DFT results

r²SCAN on HSE06 geometries run on 4H-carborundum, nearest-neighbor Ti_Si–Oᵢ pair, 4H polytype, charge +1, spin 1/2, on the quasi-cubic site of Si, about Cs symmetry, nucleus: Ti with 1 O at 1.93 Å and 5 C at 1.97 to 2.83 Å, part of the defect, 2.35 Å from the atom with the most spin (remark: not checked against measurements) finished: C_Q(⁴⁷Ti) = 62.5 MHz
harmonic transition-state theory on rev-vdW-DF2 run on the reaction Ru(Me-amd)2(CO)2* → Ru(Me-amd)(CO)2* + Me-amd* on Al-terminated RuAl(100) precovered with 4.3 C2H5 per nm², 1.61 nm² cell, Me-amd: N,N'-dimethylacetamidinate (remark: this method missed its lab check on clean surfaces' barriers; the barrier may be too high, as the path starts above the reactants' lowest state; only an estimate, as no saddle converged; may be too fast, as any rise to the separated fragments isn't counted) finished: log10(k_f/s⁻¹) at 200 °C = -9.8, log10(k_f/s⁻¹) at 300 °C = -6.5, log10(k_f/s⁻¹) at 400 °C = -4.2, base-10 logarithm of the reaction probability per incident gas molecule at 300 °C, if not blocked by the layer = -19.0